compound; space group; case; theory; result
tetragonal intermetallic TaAgCu; P4/nmm; -; DFT (r2SCAN); "length of lattice vector a 2.785 Å; cell parameter along the c axis 12.18 Å; volumetric mass density 12.39 g/cc; average nearest-neighbor distance 2.745 Å; shortest Ta–X distance (X in the first shell) 2.770 Å; distance from tantalum to the furthest atom in its first coordination sphere 3.020 Å"
Ti2Ni2SiGe; P21/m; at 4 GPa; DFT (r2SCAN); "length of lattice vector a 6.131 Å; lattice constant b 3.652 Å; cell parameter along the c axis 6.995 Å; volumetric mass density 6.656 g/cc; average nearest-neighbor distance 2.389 Å; shortest Ni–X distance (X in the first shell) 2.270 Å"